MoTa7 (Pmmm); HSE12s; electronic DOS in a window of about ±0.4 eV centered on the Fermi energy: 0.964 states/eV per atom
cubic Laves phase Co2Zr, Hf incorporated on the Zr sublattice, sublattice concentration 1/8; optB88-vdW; electronic DOS in a window of about ±0.4 eV centered on the Fermi energy: 1.255 states/eV per atom
Sc4AsSb3 (Cmmm), Se incorporated on the Sb sublattice (site 2 of 2), sublattice concentration 1/12; r²SCAN+D3(BJ); electronic DOS in a window of about ±0.4 eV centered on the Fermi energy: 0.190 states/eV per atom
RuPtRh4Co2Al8 (P2/m); r2SCAN meta-GGA; electronic DOS in a window of about ±0.4 eV centered on the Fermi energy: 0.356 states/eV per atom
Fe3Mn3Ge2 (P-6m2), As incorporated on the Ge sublattice (site 1 of 2), sublattice concentration 1/6; HISS (remark: doubtful: the cells may be in different spin or electronic states, so their differences needn't come from the stated change); electronic DOS in a window of about ±0.4 eV centered on the Fermi energy: 0.224 states/eV per atom; spin polarisation near the Fermi level: 0.50 %; M_tot per cell: 61.55 μB; maximum local spin moment: 4.090 μB
CuScB (Cmcm); r²SCAN+rVV10; electronic DOS in a window of about ±0.4 eV centered on the Fermi energy: 0.345 states/eV per atom
In8N7As (Pm), neutral In vacancy (site 8 of 8), 32 atoms/cell; HSE12s; electronic DOS in a window of about ±0.4 eV centered on the Fermi energy: 0.085 states/eV per atom
Ti2ZrHf3N6 (P4/mmm); r2SCAN meta-GGA; electronic DOS in a window of about ±0.4 eV centered on the Fermi energy: 0.384 states/eV per atom
Mo2WCr3C6 (P3m1); r2SCAN meta-GGA; electronic DOS in a window of about ±0.4 eV centered on the Fermi energy: 0.286 states/eV per atom
ZnPt2RhO6 (Cmmm); r2SCAN meta-GGA; electronic DOS in a window of about ±0.4 eV centered on the Fermi energy: 0.206 states/eV per atom; spin polarisation near the Fermi level: -54.38 %; maximum local spin moment: 0.315 μB
AlNi5As (P4/mmm); r2SCAN meta-GGA; electronic DOS in a window of about ±0.4 eV centered on the Fermi energy: 0.369 states/eV per atom
NbSr6O8 (Fm-3m), neutral O vacancy (5-fold site), 30 atoms/cell; N12; electronic DOS in a window of about ±0.4 eV centered on the Fermi energy: 0.441 states/eV per atom
Sc3ZnO (P63/m), neutral O vacancy, 30-atom cell; DFT-LDA; electronic DOS in a window of about ±0.4 eV centered on the Fermi energy: 0.949 states/eV per atom
La3Cu8Zn (P3m1); EV93; electronic DOS in a window of about ±0.4 eV centered on the Fermi energy: 0.591 states/eV per atom
ZrAlSe (P4/nmm); HSE06 hybrid DFT; electronic DOS in a window of about ±0.4 eV centered on the Fermi energy: 0.553 states/eV per atom
CuZnAs (Cmc21), Si substituting for As, 1 in 8; HSE06 hybrid DFT; electronic DOS in a window of about ±0.4 eV centered on the Fermi energy: 0.094 states/eV per atom
Ga2AuRh4Fe (P4/mmm), neutral Au vacancy, 32 atoms/cell; HSE06 hybrid DFT; electronic DOS in a window of about ±0.4 eV centered on the Fermi energy: 0.350 states/eV per atom; spin polarisation near the Fermi level: -18.50 %; M_tot per cell: 21.68 μB; maximum local spin moment: 3.640 μB
La8As5P (I-4), neutral As vacancy (site 2 of 2), 28 atoms/cell; AM05; electronic DOS in a window of about ±0.4 eV centered on the Fermi energy: 0.926 states/eV per atom
Al6CuPt (Pmmm), Au incorporated on the Pt sublattice, Au doping level: 16.7%; r2SCAN meta-GGA; electronic DOS in a window of about ±0.4 eV centered on the Fermi energy: 0.318 states/eV per atom
Sc3PdPt2Sn3 (P-62m); HSE06 hybrid DFT; electronic DOS in a window of about ±0.4 eV centered on the Fermi energy: 0.238 states/eV per atom
AlFe8 (I4/mmm), neutral O interstitial defect, 27 atoms/cell; r2SCAN meta-GGA; electronic DOS in a window of about ±0.4 eV centered on the Fermi energy: 0.634 states/eV per atom; spin polarisation near the Fermi level: -46.73 %; M_tot per cell: 61.23 μB; maximum local spin moment: 2.795 μB
VW3S4Se4 (Cm), neutral W vacancy (site 1 of 3), 24 atoms/cell; HSE12s (remark: doubtful: the cells may be in different spin or electronic states, so their differences needn't come from the stated change); electronic DOS in a window of about ±0.4 eV centered on the Fermi energy: 0.263 states/eV per atom
ZnCd7O8 (P4/mmm), Cu incorporated on the Cd sublattice (site 3 of 4), sublattice concentration 1/14; DFT (PBEsol) (remark: doubtful: two programs disagree under PBEsol); electronic DOS in a window of about ±0.4 eV centered on the Fermi energy: 0.104 states/eV per atom; M_tot per cell: 1.172 μB; maximum local spin moment: 0.620 μB
D022 Pd3Nb, Ge incorporated on the Pd sublattice (site 1 of 2), Ge doping level: 6.67%; r2SCAN meta-GGA; electronic DOS in a window of about ±0.4 eV centered on the Fermi energy: 0.531 states/eV per atom
Pd3Y4Ge (Pmm2), neutral H interstitial defect, 32 atoms/cell; MS1; electronic DOS in a window of about ±0.4 eV centered on the Fermi energy: 0.624 states/eV per atom
Al4Ni16Nb3Ta (P-43m); HSE06 hybrid DFT; electronic DOS in a window of about ±0.4 eV centered on the Fermi energy: 0.624 states/eV per atom
Nb4InGaC2 (P-6m2), neutral Ar interstitial, 32-atom cell; r²SCAN+SOC; electronic DOS in a window of about ±0.4 eV centered on the Fermi energy: 0.395 states/eV per atom
SnNiSb (R-3m); optB88-vdW; electronic DOS in a window of about ±0.4 eV centered on the Fermi energy: 0.511 states/eV per atom
BaMg6Al2 (P4/mmm), Au substituting for Mg (14-fold site), 4.17% Au; r²SCAN+SOC; electronic DOS in a window of about ±0.4 eV centered on the Fermi energy: 0.398 states/eV per atom
Pd2PrSi2 (I4/mmm); r2SCAN meta-GGA (remark: not the ground state); electronic DOS in a window of about ±0.4 eV centered on the Fermi energy: 1.165 states/eV per atom; spin polarisation near the Fermi level: 50.13 %; maximum local spin moment: 2.010 μB
InPd3 (Pm-3m); rev-vdW-DF2; electronic DOS in a window of about ±0.4 eV centered on the Fermi energy: 0.745 states/eV per atom
omega-phase Ti, Rh at a substitutional site (11-fold site), sublattice concentration 1/36; WC; electronic DOS in a window of about ±0.4 eV centered on the Fermi energy: 1.240 states/eV per atom